crystal; case; functional; remark; partial charge of the attacked arsenic from Bader analysis [e]; Bader charge on the leaving Se atom [e]; Bader charge on the F atom of the molecule [e]; Bader charge on the transferred H atom [e]
amorphous As2Se3 network; reaction As-Se + HF → As-F + H-Se of one molecule with one As-Se bond, at one 2.4 Å bond picked as typical, with the attacked As bonded to 3 Se, and the leaving Se to 2 As at an angle of 100° to the bond, at the transition state; r2SCAN+rVV10; "a learned potential made the glass; the highest of 2 saddles"; 0.96; -0.06; -0.70; -0.04